{"compound": "C8H4KNO2", "space_group": "P21/c", "method": "r2SCAN+rVV10", "stiffness coefficient c44 [GPa]": 12.9, "stiffness coefficient c55 [GPa]": 9.3, "stiffness coefficient c66 [GPa]": 4.4, "stiffness coefficient c15 [GPa]": -0.8, "stiffness coefficient c25 [GPa]": -1.5, "stiffness coefficient c35 [GPa]": 8.0}
{"compound": "VMoGe4", "space_group": "C2/m", "method": "DFT-r2SCAN", "stiffness coefficient c46 [GPa]": -0.9}
{"compound": "Mg4AgSn", "space_group": "C2/c", "method": "DFT-r2SCAN", "stiffness coefficient c46 [GPa]": -2.3}
{"compound": "Ca2Co2Ge2N", "space_group": "C2/m", "method": "DFT-r2SCAN", "stiffness coefficient c46 [GPa]": 10.8}
{"compound": "La6GeSe5", "space_group": "C2/m", "method": "r2SCAN+rVV10", "stiffness coefficient c44 [GPa]": 60.3, "stiffness coefficient c55 [GPa]": 60.1, "stiffness coefficient c66 [GPa]": 41.5, "stiffness coefficient c15 [GPa]": -26.1, "stiffness coefficient c25 [GPa]": 26.1, "stiffness coefficient c35 [GPa]": 0.3}
{"compound": "Ag4MnGe2S7", "space_group": "Cc", "method": "DFT-r2SCAN", "stiffness coefficient c44 [GPa]": 14.3, "stiffness coefficient c55 [GPa]": 18.7, "stiffness coefficient c66 [GPa]": 13.0, "stiffness coefficient c15 [GPa]": 5.3, "stiffness coefficient c25 [GPa]": -1.0, "stiffness coefficient c35 [GPa]": 4.7}
{"compound": "C9H10N2O5", "space_group": "P-1", "method": "r2SCAN+rVV10", "stiffness coefficient c45 [GPa]": 0.4, "stiffness coefficient c46 [GPa]": 1.1, "stiffness coefficient c56 [GPa]": 0.7}
{"compound": "Cu2ZnGeSe4", "space_group": "I-4", "method": "DFT-r2SCAN", "stiffness coefficient c16 [GPa]": 0.4}